DFT results

When Al6 Co5 Fe1(010) surface in Cmmm (18.0 Å film) is calculated with WC, the density of states within about 0.2 eV of the Fermi energy is 0.609 states/eV per atom.
When iron tetraboride(10-10) surface in P63/mmc (9.9 Å film) is calculated with BEEF-vdW, the density of states within about 0.2 eV of the Fermi energy is 0.350 states/eV per atom, the spin polarisation near the Fermi level is -7.60 % and the largest on-site spin moment is 1.514 Bohr magnetons.
We ran r2SCAN+SOC on Ag2 Cu3 in P4/mmm and found that its density of states within about 0.2 eV of the Fermi energy is 0.291 states/eV per atom.
When La2 P1 Pt2 Sb1 in P3m1 is calculated with DFT (PBEsol), the density of states within about 0.2 eV of the Fermi energy is 0.433 states/eV per atom, the arithmetic mean of the Voigt and Reuss shear moduli is 39.21 GPa, the Hill Young's modulus E_H is 104.8 GPa, the C11 is 191.0 GPa, the C12 is 115.0 GPa and the C13 is 71.90 GPa.
When In1 Nb1 Ti2(001) surface in Cmcm (4.7 Å film) is calculated with r2SCAN+SOC (remark: doubtful: the cells may differ in a second way, such as a distortion that only some of them made, so their differences needn't come from the stated change), the density of states within about 0.2 eV of the Fermi energy is 1.156 states/eV per atom.
We ran optB86b-vdW on Pd1 V1(001) surface in P4/nmm (17.8 Å film) and found that its density of states within about 0.2 eV of the Fermi energy is 1.287 states/eV per atom.
When Hf2 N6 Sc3 Zr1(010) surface in C2/m (9.5 Å film) is calculated with HSEsol, the density of states within about 0.2 eV of the Fermi energy is 0.369 states/eV per atom.
When Ga1 La1 Pt2(11-20) surface in P63/mmc (10.9 Å film) is calculated with DFT-LDA, the density of states within about 0.2 eV of the Fermi energy is 0.483 states/eV per atom.
We ran DFT (PBEsol) on Co1 Ir1 Nb1 in P63/mmc and found that its density of states within about 0.2 eV of the Fermi energy is 0.775 states/eV per atom, its arithmetic mean of the Voigt and Reuss shear moduli is 127.8 GPa, its Hill Young's modulus E_H is 334.6 GPa, its C11 is 485.1 GPa, its C12 is 242.8 GPa and its C13 is 157.1 GPa.
When Hf1 Pd2 Sr1 in P4/mmm is calculated with r2SCAN meta-GGA, the density of states within about 0.2 eV of the Fermi energy is 0.574 states/eV per atom and the Fermi-surface average of v_F is 4.868 10⁵ m/s.
When C2 Rh1 U2 in I4/mmm is calculated with mBEEF, the density of states within about 0.2 eV of the Fermi energy is 1.378 states/eV per atom, the spin polarisation near the Fermi level is 77.72 % and the largest on-site spin moment is 1.356 Bohr magnetons.
When Al2 B2 Ru3(100) surface in Cmmm (4.5 Å film) is calculated with HSE06 hybrid DFT, the density of states within about 0.2 eV of the Fermi energy is 0.453 states/eV per atom.
When Mg2 Rh1 Si1(10-10) surface in P63/mmc (10.8 Å film) is calculated with r2SCAN+rVV10 (remark: doubtful), the density of states within about 0.2 eV of the Fermi energy is 0.375 states/eV per atom.
We ran DFT (PBEsol) on the (0001) surface of Sc4IrCo2 in R-3m (14.2 Å film) and found that its density of states within about 0.2 eV of the Fermi energy is 0.599 states/eV per atom.
We ran HISS on Au1 In2 Ni1 Pd1(11-20) surface in P3m1 (6.6 Å film) and found that its density of states within about 0.2 eV of the Fermi energy is 0.423 states/eV per atom.
When Cu4 Y1 Zn2(100) surface in I4/mmm (12.7 Å film) is calculated with r2SCAN+SOC, the density of states within about 0.2 eV of the Fermi energy is 0.376 states/eV per atom.
When C6 Hf5 Ta1(010) surface in C2/m (14.6 Å film) is calculated with DFT (PBEsol), the density of states within about 0.2 eV of the Fermi energy is 0.287 states/eV per atom.
We ran r2SCAN meta-GGA on Co1 Mn3(110) surface in P4/mmm (5.9 Å film) and found that its density of states within about 0.2 eV of the Fermi energy is 0.667 states/eV per atom, its spin polarisation near the Fermi level is -39.84 % and its largest on-site spin moment is 4.143 Bohr magnetons.
When Ho1 Tl3 in Pm-3m is calculated with DFT (PBEsol), the density of states within about 0.2 eV of the Fermi energy is 2.235 states/eV per atom, the Fermi-surface average of v_F is 2.139 10⁵ m/s, the spin polarisation near the Fermi level is -76.39 % and the largest on-site spin moment is 3.570 Bohr magnetons.
When a (001) slab of Au1 In1 (about 13 Å thick, with Pd for the outermost In) is calculated with DFT (PBEsol) (remark: doubtful), the density of states within about 0.2 eV of the Fermi energy is 0.296 states/eV per atom.
We ran SOGGA on a (001) film of Ti5MoMn6 (about 12 Å thick ({110} on the underlying cubic axes)) and found that its density of states within about 0.2 eV of the Fermi energy is 1.065 states/eV per atom, its spin polarisation near the Fermi level is -23.60 % and its largest on-site spin moment is 1.749 Bohr magnetons.
We ran r2SCAN meta-GGA on YbFeGe in C2/m and found that its density of states within about 0.2 eV of the Fermi energy is 1.810 states/eV per atom, its spin polarisation near the Fermi level is -64.73 % and its largest on-site spin moment is 2.739 Bohr magnetons.
When N1 Rh1 Zr3(110) surface in Cmcm (12.5 Å film) is calculated with HSE06 hybrid DFT, the density of states within about 0.2 eV of the Fermi energy is 0.515 states/eV per atom.
When Al2 Hf3 Nb1 in P-3m1 is calculated with DFT (PBEsol), the density of states within about 0.2 eV of the Fermi energy is 0.872 states/eV per atom, the arithmetic mean of the Voigt and Reuss shear moduli is 60.54 GPa, the Hill Young's modulus E_H is 157.0 GPa, the C11 is 223.2 GPa, the C12 is 104.3 GPa and the C13 is 71.68 GPa.